{"compound": "Ta3Mn2Ag", "space_group": "P4/mmm", "method": "PET-OMat-S (machine-learned potential)", "formation enthalpy [eV atom⁻¹]": -0.03}
{"compound": "Pd2B", "space_group": "I4/mcm", "method": "PBEsol", "formation enthalpy [eV atom⁻¹]": -0.15}
{"compound": "CsNa2TaTeSe3", "space_group": "Cm", "method": "LAK", "remark": "doubtful: it includes the strain energy of another functional's geometry", "formation enthalpy [eV atom⁻¹]": -1.15}
{"compound": "CuHg2GaS4", "space_group": "I-42m", "method": "PET-MAD-S 1.6 (machine-learned potential)", "formation enthalpy [eV atom⁻¹]": -0.47}
{"compound": "CoAlCl6", "space_group": "C2/m", "method": "r2SCAN+rVV10", "formation enthalpy [eV atom⁻¹]": -1.39}
{"compound": "Ba3As2Si2", "space_group": "Immm", "method": "r²SCAN", "formation enthalpy [eV atom⁻¹]": -0.75}
{"compound": "Zr3Ni2Cu", "space_group": "P4/mmm", "method": "r²SCAN", "formation enthalpy [eV atom⁻¹]": -0.25}
{"compound": "USb", "space_group": "Pm-3m", "method": "PBEsol", "formation enthalpy [eV atom⁻¹]": -0.06, "measured": "USb (Fm-3m): formation enthalpy -138.5 kJ/mol (298.15 K, direct reaction calorimetry)"}
{"compound": "Mn3Sn", "space_group": "Pm-3n", "method": "HSE06", "remark": "not the ground state; doubtful: it includes the strain energy of another functional's geometry", "formation enthalpy [eV atom⁻¹]": 0.06}
{"compound": "HfCo5", "space_group": "F-43m", "method": "LAK", "remark": "doubtful: it includes the strain energy of another functional's geometry", "formation enthalpy [eV atom⁻¹]": -0.10}
{"compound": "ordered HgSn0.5Si0.5As2", "space_group": "I-42m", "method": "HSE06", "remark": "doubtful: it includes the strain energy of another functional's geometry", "formation enthalpy [eV atom⁻¹]": -0.03}
{"compound": "Al6Sn5", "space_group": "R-3c", "method": "PBEsol", "formation enthalpy [eV atom⁻¹]": 0.14}
{"compound": "Ca7In3O2", "space_group": "Cmmm", "method": "PBEsol", "formation enthalpy [eV atom⁻¹]": -1.32}
{"compound": "AuScO2", "space_group": "R-3m", "method": "RPA@r2SCAN", "formation enthalpy [eV atom⁻¹]": -2.41}
{"compound": "ordered Sc0.4Al0.4Ga0.2N", "space_group": "R-3m", "method": "r2SCAN+rVV10", "formation enthalpy [eV atom⁻¹]": -1.49}
{"compound": "Mg4TaNbO9", "space_group": "P3c1", "method": "BEEF-vdW", "remark": "doubtful: it includes the strain energy of another functional's geometry", "formation enthalpy [eV atom⁻¹]": -2.87}
{"compound": "LaPtGaO6", "space_group": "P312", "method": "rev-vdW-DF2", "remark": "doubtful: it includes the strain energy of another functional's geometry", "formation enthalpy [eV atom⁻¹]": -1.77}
{"compound": "ordered Ag2HgSiSe0.5S0.5Te3", "space_group": "P1", "method": "MACE-MPA-0 (machine-learned potential)", "formation enthalpy [eV atom⁻¹]": -0.17}
{"compound": "Ti3C2O", "space_group": "C2/m", "method": "PBEsol", "formation enthalpy [eV atom⁻¹]": -1.60}
{"compound": "In4Bi", "space_group": "P-3m1", "method": "RPA@r2SCAN", "remark": "doubtful: it includes the strain energy of another functional's geometry", "formation enthalpy [eV atom⁻¹]": 0.04}
{"compound": "Cd2InTaO6", "space_group": "R3", "method": "PBEsol", "formation enthalpy [eV atom⁻¹]": -1.87}
{"compound": "ordered Hf0.5Ti0.5Te2", "space_group": "C2/m", "method": "rVV10", "formation enthalpy [eV atom⁻¹]": -0.69}
{"compound": "Sr3BiO6", "space_group": "R-3", "method": "MACE-MPA-0 (machine-learned potential)", "formation enthalpy [eV atom⁻¹]": -2.18}
{"compound": "BaIn6Pb2", "space_group": "P4/mmm", "method": "LDA", "formation enthalpy [eV atom⁻¹]": -0.16}
{"compound": "HgIn4Sb4Te", "space_group": "R3m", "method": "PET-OMat-S (machine-learned potential)", "formation enthalpy [eV atom⁻¹]": -0.13}
{"compound": "CdSnCu2O4", "space_group": "Pmm2", "method": "PBEsol", "remark": "doubtful", "formation enthalpy [eV atom⁻¹]": -0.74}
{"compound": "Cu10AlSn", "space_group": "P-62m", "method": "r²SCAN", "formation enthalpy [eV atom⁻¹]": -0.04}
{"compound": "Co6PdNi5", "space_group": "Immm", "method": "PBEsol", "formation enthalpy [eV atom⁻¹]": 0.03}
{"compound": "MgYCu2", "space_group": "P63/mmc", "method": "SOGGA11", "formation enthalpy [eV atom⁻¹]": -0.26}
{"compound": "Sn2Ge5Se7", "space_group": "R-3m", "method": "PET-OMAD-S (machine-learned potential)", "formation enthalpy [eV atom⁻¹]": -0.29}
{"compound": "Cu2Ni", "space_group": "P-3m1", "method": "r²SCAN", "formation enthalpy [eV atom⁻¹]": 0.02}
{"compound": "CdPb4S3Se2", "space_group": "I4/mmm", "method": "r2SCAN+rVV10+SOC", "remark": "doubtful: it includes the strain energy of another functional's geometry", "formation enthalpy [eV atom⁻¹]": -0.60}